First-principles data

compound & system & method & remark & result \\
\hline
otherwise H-covered Si(001)-2×1 with unrebonded SB steps & reaction SiH3CH3(g) → SiH3* + CH3* (dissociative adsorption) at two neighbouring atoms of a step's edge (bare Si and bare Si), 4.73 nm² cell & transition-state theory on r2SCAN+rVV10 & this method missed its lab check on barriers; a spin crossing wasn't calculated & log rate (base 10, s⁻¹ per free site) with the gas at 1 Torr as the initial state, at 400 °C -5.6; log rate (base 10, s⁻¹ per free site) with the gas at 1 Torr as the initial state, at 600 °C -3.9; log rate (base 10, s⁻¹ per free site) with the gas at 1 Torr as the initial state, at 800 °C -2.8; log rate (base 10, s⁻¹ per free site) with the gas at 1 Torr as the initial state, at 1000 °C -2.0; common logarithm of the rate constant in s⁻¹ for the adsorbed reactant to cross the barrier at 400 °C 2.4; common logarithm of the rate constant in s⁻¹ for the adsorbed reactant to cross the barrier at 600 °C 4.4 \\
Ru(0001) with O adatoms occupying one in four hcp hollows in a (2×2) array & reaction H2S → SH* + H* (dissociative adsorption), 1.01 nm² surface cell & rev-vdW-DF2//r2SCAN+rVV10 & r2SCAN+rVV10 missed its lab check on barriers & transition-state energy relative to the adsorbed state 0.43 eV; transition-state energy relative to the separated reactants -0.84 eV; reverse activation energy 0.14 eV \\